We ran PET-OMAD-S (machine-learned potential) on MoCaSe4 (I4_1/a) and found that its bulk modulus B is 38 GPa.
We ran MACE-MPA-0 (machine-learned potential) on Hg3MgSeSTe2 (Pm) and found that its bulk modulus B is 38 GPa.
We ran PET-OMat-S (machine-learned potential) on AlPtCuMg (F-43m) and found that its bulk modulus B is 124 GPa.
We ran GGA-PBEsol on TlPd5 (Cmmm) and found that its bulk modulus B is 177 GPa.
When AgW5 (Cmmm) is calculated with MACE-MPA-0 (machine-learned potential), the bulk modulus B is 247 GPa.
When VTi3Zr2O2 (Imm2) is calculated with GGA-PBEsol, the bulk modulus B is 163 GPa.
When Zn2MgSrSi2 (P-3m1) is calculated with PET-OMat-S (machine-learned potential), the bulk modulus B is 52 GPa.
When NiYSiN (P4/nmm) is calculated with r2SCAN meta-GGA, the bulk modulus B is 163 GPa.
When InZnRh2 (P4/mmm) is calculated with GGA-PBEsol, the bulk modulus B is 188 GPa.
When AlHf2 (P6_3/mmc) is calculated with GGA-PBEsol, the bulk modulus B is 119 GPa.
We ran PET-MAD-S 1.6 (machine-learned potential) on AlHg2AgS4 (I-42m) and found that its bulk modulus B is 59 GPa.
When SbN2SeS (C2/m) is calculated with DFT-LDA, the bulk modulus B is 19 GPa.